Task: estimate the transition-state theory on optB88-vdW//r²SCAN+rVV10 result for the reaction Hf(NMe2)4 → HfC8H24N4(H)* (in which the surface's O-H bond parts, with what it took from the surface in brackets; Hf(NMe2)4 = tetrakis(dimethylamido)hafnium) at a full inhibitor layer of 1-octanethiol (bound by OctSH + OH* → C8H17S* + H2O; 4.2 per nm²) on amorphous HfO2 with 6.7 OH/nm² (in-plane cell area 1.19 nm², pressure of the gas 10 Pa) (remark: not checked against measurements; from a constrained structure, not a true saddle; one patch of a glass that a learned potential made; the final products' energy is unknown; with estimated vibrations).
Answer: log10 of the net turnover frequency in s⁻¹ at 150 °C, neglecting competing reactions -43.9, log10 of the net turnover frequency in s⁻¹ at 250 °C, neglecting competing reactions -36.6 and log10 of the net turnover frequency in s⁻¹ at 350 °C, neglecting competing reactions -31.6

Q: What does transition-state theory on optB88-vdW//r²SCAN+rVV10 give for the reaction Al(iBu)3 → Al(iBu)2* + iBu* (Al(iBu)3 = triisobutylaluminium) at a full inhibitor layer of butanethiol (bound by BuSH → C4H9S* + ½ H2; 5.7 per nm²) on clean Ru(0001) surface (in-plane cell area 1.57 nm², pressure of the gas 10 Pa) (remark: not checked against measurements; a surface atom is drawn up, over an unknown barrier; from a constrained structure, not a true saddle; the final products' energy is unknown; the top may be a constrained point on the way into the layer; with estimated vibrations)?
A: The log10 of the net turnover frequency in s⁻¹ at 150 °C, neglecting competing reactions is -76.0, the log10 of the net turnover frequency in s⁻¹ at 250 °C, neglecting competing reactions is -62.0 and the log10 of the net turnover frequency in s⁻¹ at 350 °C, neglecting competing reactions is -52.4.

Q: What does transition-state theory on rev-vdW-DF2//r²SCAN+rVV10 give for the reaction [C7H6O]* + Mo(CO)6 → [C7H6O]Mo(CO)5* + CO at a full inhibitor layer of benzaldehyde (bound by benzaldehyde → benzaldehyde*; 2.2 per nm²), less one molecule per cell, on bare TiN(100) (1.78 nm² cell, gas at 10 Pa) (remark: not checked against measurements; its electronic state is in doubt; with estimated vibrations)?
A: The log10 of the net turnover frequency in s⁻¹ at 150 °C, neglecting competing reactions is 0.9, the log10 of the net turnover frequency in s⁻¹ at 250 °C, neglecting competing reactions is 0.4 and the log10 of the net turnover frequency in s⁻¹ at 350 °C, neglecting competing reactions is 0.1.

Task: estimate the transition-state theory on optB88-vdW//r²SCAN+rVV10 result for the reaction RuO4 → RuO4* (between the inhibitors) at a full inhibitor layer of thiophene (bound by thiophene → C4H3S* + ½ H2; 4.7 per nm²) on clean Cu(111) surface (in-plane cell area 1.48 nm², pressure of the gas 10 Pa) (remark: not checked against measurements; from a constrained structure, not a true saddle; the adsorbed precursor is ionized, so this holds only at about one per cell; the inhibitors move aside, over an unknown barrier; the top may be a constrained point on the way into the layer; with estimated vibrations).
Answer: log10 of the net turnover frequency in s⁻¹ at 150 °C, neglecting competing reactions 4.2, log10 of the net turnover frequency in s⁻¹ at 250 °C, neglecting competing reactions 2.1 and log10 of the net turnover frequency in s⁻¹ at 350 °C, neglecting competing reactions -0.3

Task: estimate the transition-state theory on r²SCAN+rVV10 result for the reaction O-H* + Ru(EtCp)2 → O-Ru(EtCp)* + EtCpH (Ru(EtCp)2 = bis(ethylcyclopentadienyl)ruthenium) at a full inhibitor layer of octylphosphonic acid (bound by OctPO3H2 + OH* → PC8H18O3* + H2O; 4.1 per nm²), less one molecule per cell, on amorphous SiO2 with 4.1 OH/nm² (in-plane cell area 1.45 nm², pressure of the gas 10 Pa) (remark: not checked against measurements; from a constrained structure, not a true saddle; one patch of a glass that a learned potential made; the reference layer relaxed to a lower form; the separated products may be too high; the slab has a lower form; with estimated vibrations).
Answer: log10 of the net turnover frequency in s⁻¹ at 150 °C, neglecting competing reactions -35.2, log10 of the net turnover frequency in s⁻¹ at 250 °C, neglecting competing reactions -29.1 and log10 of the net turnover frequency in s⁻¹ at 350 °C, neglecting competing reactions -25.0

Task: estimate the transition-state theory on rev-vdW-DF2//r²SCAN+rVV10 result for the reaction C3H7Si* → C3H7* + Si* at a full inhibitor layer of trichloro(propyl)silane (bound by Si(nPr)Cl3 → SiC3H7* + 3 Cl*; 1.3 per nm²) on clean W(110) surface (1.48 nm² periodic slab model) (remark: r2SCAN+rVV10 missed its lab check on layers' densities and losses; the product can fall back, so it assumes a further step that takes 1 s; the products may lie far above their lowest places; with estimated vibrations).
Answer: log10 of the net turnover frequency in s⁻¹ at 150 °C, neglecting competing reactions -13.3, log10 of the net turnover frequency in s⁻¹ at 250 °C, neglecting competing reactions -10.8, log10 of the net turnover frequency in s⁻¹ at 350 °C, neglecting competing reactions -9.1 and log10 of the net turnover frequency in s⁻¹ at 450 °C, neglecting competing reactions -7.8